DFT results

| formula | symmetry | case | theory | remark | result | lab value |
|---|---|---|---|---|---|---|
| ScTlS2 | P63/mmc | (11-20) surface, 9.5 Å film | DFT-LDA | doubtful: it includes the strain energy of another functional's geometry | E_surf 0.8 J m-2 | - |
| ordered Sb2S1.5Se0.5Te | - | 2D sheet | DFT (PBEsol) | - | a-axis length 4.015 Å; length of lattice vector b 6.942 Å; vertical height h between the lowest and highest atoms 6.947 Å | - |
| clausthalite (PbSe) | - | (001) face, 6.2 Å slab | optB88-vdW | - | electron affinity (EA) 3.3 eV | PbSe (Fm-3m): electron affinity = 4.2 eV |
| Mn3Si | Fm-3m | point defect Si_Mn^× (next to 8 Mn), 32 atoms per supercell | LAK | doubtful | DOS within ~0.4 eV of E_F 0.696 states/eV per atom; spin polarization near E_F 19.21 % | - |
| B1 NaI | - | (110) face, 11.3 Å slab | TPSS | - | electron affinity (EA) 2.1 eV | NaI (Fm-3m): electron affinity = 1.5 eV |
| Sr2TiNbO6 | I4/m | point defect La_Sr, 1-in-6 replacement | DFT (PBEsol) | - | a-axis length 5.579 Å; unit cell dimension c 7.953 Å; avg. dopant–NN distance (12 neighbors) 2.773 Å; volumetric strain based on volume per atom 0.135 % | - |
| Cu2O | Pn-3m | (111) surface, 7.3 Å film | DFT-LDA | doubtful: it includes the strain energy of another functional's geometry | E_surf 1.1 J m-2 | - |
| InGa2Al3N6 | P3m1 | neutral Al vacancy (site 2 of 3), 36-atom cell, from the pure elements | PBE+D3(BJ) | doubtful: it includes the strain energy of another functional's geometry | formation energy 8.6 eV | - |
| HfZrTiN3 | P3m1 | - | DFT-LDA | - | DOS within ~0.4 eV of E_F 0.348 states/eV per atom | - |
| Mo2S3Se | P21/m | sheet, 1 layer | r²SCAN+rVV10 | doubtful | harmonic average of the effective mass of holes over crystal directions 3.144 m0 | - |
| YB4 | P4/mbm | (100) face, 14.0 Å slab | r2SCAN meta-GGA | doubtful: it includes the strain energy of another functional's geometry | E_surf 2.7 J m-2 | - |
| ordered Hf0.5Zr0.5O2 | Pmmn | (100) face, 3.6 Å slab | DFT (PBEsol) | - | E_surf 1.0 J m-2 | - |
| W2AlN | P63/mmc | (10-10) face, 12.3 Å slab | DFT (PBE) | - | work function Φ 4.4 eV | - |
| wurtzite InAs | P63mc | (10-10) face, 18.7 Å slab | DFT (PBEsol) | - | ionization energy 4.8 eV | InAs (F-43m): ionisation energy = 5.3 eV (photoemission threshold) |
| HfTa2Nb2C5 | Imm2 | - | PET-OMAD-S (machine-learned potential) | - | bulk modulus 278 GPa | - |
| Ni3Sn2Sb2 | C2/m | (001) face, 10.1 Å slab | DFT (PBEsol) | - | work function Φ 4.2 eV | - |